LaV0.75Co0.25O3 [#14], random substitutional alloy by r2SCAN+U -> mean nearest-neighbor V–O bond distance 1.99 Å, mean nearest-neighbor Co–O bond distance 2.08 Å
(10-11)-oriented rhombohedral RhF3 surface [#167], terminated by half a plane of Rh over F by r2SCAN -> lowest empty surface level below the bottom of the conduction band 0.76 eV, azimuthally averaged tensile surface stress 0.2 N/m
monoclinic Ca4SiN4 [#14], P incorporated on the Si sublattice (P_Si), defect formation energy minimized over growth conditions by r2SCAN with HSE06 band edges -> formation energy with the Fermi level at midgap -0.70 eV
Cs3Tb2DyS6 [C2/m], S vacancy, site 4i at 0.23 0 0.68 by r2SCAN+rVV10 with HSE06 band edges (remark: further charges may be stable) -> zero-phonon energy for hole capture at a centre of charge +1 1.89 eV, relaxation energy for hole capture in charge state +1 0.68 eV, average vibrational quantum for hole capture by a center of charge +1 21 meV, lower-bound Huang-Rhys factor for capture of a hole by the defect with charge +1 33.1, classical NMP hole-capture barrier (initial charge state +1) 0.54 eV, photoluminescence peak energy for radiative recombination of a valence-band hole with the defect in charge state +1 1.21 eV